First-principles data

Task: estimate the PBEsol ΔSCF on r²SCAN+rVV10 geometries result for an N atom (in C6H18HfN3; bonded to 2 C and Hf; one of 3 alike) of the adsorbed product of the step N-H* + Hf(NMe2)4 → N-Hf(NMe2)3* + HNMe2 on GaN(10$\bar{1}$0) with coadsorbed NH$_{2}$ and H, one on each first-layer Ga and N atom, respectively (surface coverage 1.01 nm⁻²) (remark: not checked against measurements; the product may have lower forms).
Answer: shift of the nitrogen 1s binding energy from that of nitrogen bonded to 2 C and one Hf in tetrakis(dimethylamino)hafnium vapour -1.57 eV

Task: estimate the RPBE ΔSCF on r²SCAN+rVV10 geometries result for an N atom (in a molecule with no bond to the surface; bonded to 2 C and Si) of intact adsorbed SiH3(NiPr2) on adsorbate-free Rh (111) facet (surface coverage 1.01 nm⁻²) (remark: not checked against measurements; at best metastable, as a reacted form is lower; the hole is probably overscreened in this small cell).
Answer: vacuum-referenced N 1s BE shift (adsorbate-free substrate's work function added) from the gas-phase SiH$_{3}$(NiPr$_{2}$) value for N with bonds to 2 C and Si -0.70 eV

Task: estimate the r²SCAN ΔSCF on r²SCAN+rVV10 geometries result for an N atom (in C9H24HfN3; bonded to 2 C and Hf, and to Mo of the surface) of reacted Hf(NEtMe)4 (split into C9H24HfN3 (on Mo and O) and C3H8N (on Mo)) on Mo(110)-(2×1) with 0.5 ML of O in threefold hollow sites (surface coverage 0.55 nm⁻²) (remark: not checked against measurements; other products may be lower).
Answer: core-level N 1s binding-energy shift (relative to N bonded to 2 C and Hf in gaseous Hf(NEtMe)4, after adding the adsorbate-free surface's work function) 0.42 eV, initial-state part of the N 1s shift (relative to N bonded to 2 C and Hf in gaseous Hf(NEtMe)4, after adding the adsorbate-free surface's work function) 2.54 eV and final-state (screening) part of the N 1s shift (relative to N bonded to 2 C and Hf in gaseous Hf(NEtMe)4, after adding the adsorbate-free surface's work function) -2.12 eV

Task: estimate the r²SCAN ΔSCF on HSE06 geometries result for an N atom (bonded to 3 Si at 1.79 to 1.82 Å; 2.4 Å from the defect's centre; 5.0 Å into the amorphous Si3N4 from the interface at the Ga face (0001) of GaN) at an N vacancy (charge -1; 3.7 Å into the amorphous Si3N4 from the interface at the Ga face (0001) of GaN) in a stack of Si$_{3}$N$_{4}$ on polar-face GaN (remark: atoms' shifts narrowly missed their lab check; one small model of the interface; includes a wider rearrangement of the stack; atoms move off their sites; a lower structure may be missing; includes this model's interface dipole).
Answer: N 1s BE shift (reference: mean line position inside defect-free GaN) -0.17 eV

Q: What does PBEsol ΔSCF on r²SCAN geometries give for an N atom (bonded to 5 Ta at 2.11 to 2.28 Å; 2.5 Å from the defect's centre; in the electrode's outer plane) at interstitial O (1.9 Å into the amorphous HfO2 from the electrode's outer plane) in a stack of TaN(001)/a-HfO$_{2}$/TaN(001) stack with 4.8 extra O atoms per nm² (remark: atoms' shifts narrowly missed their lab check; one small model of the interface; the stack has a lower, rebuilt form; includes a wider rearrangement of the stack)?
A: The N 1s core-level shift relative to the same atom in the defect-free structure is -0.34 eV, the contribution of initial-state effects to the nitrogen 1s XPS shift compared with the same atom without the defect is -0.45 eV and the N 1s chemical shift due to final-state effects, relative to the same atom in the defect-free system is 0.11 eV.

Q: What does PBEsol ΔSCF on r²SCAN+rVV10 geometries give for an N atom (in H3N2; bonded to H and N, and to Ge of the surface) of the adsorbed product of the step N2H4 → NHNH2* + H* (N2H4 dissociates at a bond to H) on bare Ge(100) in the p(2×2) buckled-dimer reconstruction (surface coverage 0.78 nm⁻²) (remark: not checked against measurements; the product may have lower forms)?
A: The N 1s CLS vs. the N site with 2 H and one N as bonded neighbors in gas-phase N$_{2}$H$_{4}$ is -1.91 eV.

Q: What does r²SCAN ΔSCF on r²SCAN+rVV10 geometries give for an N atom (in C6H18N3Zr; bonded to 2 C and Zr, and to Zr of the surface) of the adsorbed product of the step O-H* + Zr(NMe2)4 → O-Zr(NMe2)3* + HNMe2 on OH-terminated m-ZrO$_{2}$(001) (7.5 bridging OH nm⁻²) (surface coverage 0.93 nm⁻²) (remark: not checked against measurements; the product may have lower forms)?
A: The N 1s CLS (reference: N coordinated to 2 C and 1 Zr in a free Zr(NMe2)4 molecule) is -0.04 eV, the initial-state N 1s binding-energy shift vs. N bound to 2 C and Zr in Zr(NMe2)4(g) is 0.96 eV and the core-hole screening contribution to the nitrogen 1s shift relative to N bonded to 2 C and Zr in gaseous Zr(NMe2)4 is -1.00 eV.

Q: What does PBEsol ΔSCF on r²SCAN+rVV10 geometries give for an N atom (bonded to 2 C and Si) of intact adsorbed SiMe2(NMe2)2 on anatase TiO$_{2}$(001) hydroxylated to 4.7 terminal OH groups/nm² (surface coverage 0.78 nm⁻²) (remark: not checked against measurements; the real surface's full reconstruction is left out; at best metastable, as a reacted form is lower)?
A: The change in N 1s binding energy from that of N bonded to one Si and 2 C in bis(dimethylamino)dimethylsilane vapour is 0.21 eV.

Task: estimate the PBEsol ΔSCF on r²SCAN geometries result for an N atom (bonded to 6 Ti at 2.09 to 2.14 Å; 3.1 Å from the defect's centre; 4.3 Å into the electrode from the electrode's outer plane) at an N vacancy (4.3 Å into the electrode from the electrode's outer plane) in a stack of monoclinic ZrO2(010) between TiN(001) electrodes with 5.5 more O per nm² (remark: atoms' shifts narrowly missed their lab check; one small model of the interface).
Answer: N 1s core-level shift relative to the same atom in the defect-free structure 0.13 eV, contribution of initial-state effects to the nitrogen 1s XPS shift compared with the same atom without the defect 0.09 eV and N 1s chemical shift due to final-state effects, relative to the same atom in the defect-free system 0.04 eV

Task: estimate the r²SCAN ΔSCF on HSE06 geometries result for an N atom (bonded to 3 Si at 1.74 to 1.87 Å; 2.6 Å from the defect's centre; 1.9 Å into the amorphous Si4O5N2 from the interface) at a Si dangling bond (backed by three Si, a centre of the Pb family) with added OH (charge 0; 0.7 Å into the Si from the interface) in a stack of Si$_{4}$O$_{5}$N$_{2}$ on (001)-oriented Si (remark: atoms' shifts narrowly missed their lab check; one small model of the interface).
Answer: N 1s core-level shift relative to the same atom in the defect-free structure 0.19 eV

Task: estimate the r²SCAN ΔSCF on r²SCAN+rVV10 geometries result for an N atom (in C4H12NSi; bonded to 2 C and Si) of reacted SiMe3(NMe2) (split into C4H12NSi (on C) and CH3 (on C)) on clean, symmetrically dimerized (2×1) diamond(100) surface (surface coverage 0.99 nm⁻²) (remark: not checked against measurements; other products may be lower).
Answer: ΔE$_{B}$(N 1s) relative to N bound to one Si and 2 C in gaseous (CH3)3SiN(CH3)2 0.36 eV, N 1s core-electron binding-energy shift excluding final-state relaxation, relative to N coordinated by 2 C and Si in gas-phase SiMe₃(NMe₂) 2.35 eV and N 1s XPS shift, final-state part (ref. N bonded to 2 C and 1 Si in SiMe3(NMe2) gas) -1.99 eV

Q: What does PBEsol ΔSCF on r²SCAN+rVV10 geometries give for an N atom (bonded to 2 C and Zr, and to Al of the surface; one of 2 alike) of intact adsorbed ZrCp(NMe2)3 on clean (0001)-oriented α-Al$_{2}$O$_{3}$ surface (surface coverage 0.73 nm⁻²) (remark: not checked against measurements; partly dissociated, with a bond stretched by over 18%; at best metastable, as a reacted form is lower)?
A: The N 1s core-level shift (CLS) vs. gas-phase CpZr(NMe2)3 N bonded to 2 C and Zr, mean of 3 alike atoms is 0.46 eV.

Q: What does HSE06 ΔSCF on r²SCAN+rVV10 geometries give for an N atom (bonded to 2 C and Hf) of intact adsorbed Hf(NMe2)4 on (3OH + H$_{2}$O)/AlN(0001) with one adsorbate on each top-layer Al (surface coverage 1.00 nm⁻²) (remark: not checked against measurements; the slab has an unscreened polarization field; the surface is metastable, as it has a lower form; at best metastable, as a reacted form is lower)?
A: The shift of the nitrogen 1s binding energy from that of nitrogen bonded to 2 C and one Hf in tetrakis(dimethylamino)hafnium vapour is -0.91 eV.

Task: estimate the PBEsol ΔSCF on r²SCAN+rVV10 geometries result for an N atom (in C2H6NSb; bonded to 2 C and Sb) of the adsorbed product of the step O-Sb(NMe2)2* + H → O-Sb(NMe2)* + HNMe2 (earlier: Sb(NMe2)3 binds at O-H and loses NMe2 as HNMe2) on OH-terminated α-cristobalite SiO$_{2}$(101) bearing 4.9 single Si–OH groups per square nanometer (surface coverage 0.61 nm⁻²) (remark: not checked against measurements; the product may have lower forms; less sure, as electrons probably drifted into a level that the hole pulls down).
Answer: core-level N 1s binding-energy shift (relative to N bonded to 2 C and Sb in gaseous Sb(NMe2)3) 0.39 eV

Q: What does RPBE ΔSCF on r²SCAN+rVV10 geometries give for an N atom (in C12H35HfN4; bonded to H, 2 C and Hf; donating an H bond to O; one of 3 alike) of reacted Hf(NEtMe)4 (turned into C12H35HfN4 (with H3 from the slab, on O)) on TiN(111) with a mixed O/OH termination (O:OH = 2:1) filling all sites of the next N layer (surface coverage 0.62 nm⁻²) (remark: not checked against measurements; an idealized termination; other products may be lower; the hole is probably overscreened in this small cell)?
A: The core-level N 1s binding-energy shift (relative to N bonded to 2 C and Hf in gaseous Hf(NEtMe)4, after adding the adsorbate-free surface's work function) is 1.51 eV.

Task: estimate the RPBE ΔSCF on r²SCAN+rVV10 geometries result for an N atom (bonded to 2 C and Si, and to W of the surface; one of 3 alike) of intact adsorbed SiH(NMe2)3 on adsorbate-free W (110) facet (surface coverage 0.88 nm⁻²) (remark: not checked against measurements; at best metastable, as a reacted form is lower).
Answer: ΔBE(N 1s) vs. N bonded to 2 C and Si in SiH(NMe2)3(g) (adsorbate-free surface work function added) 0.28 eV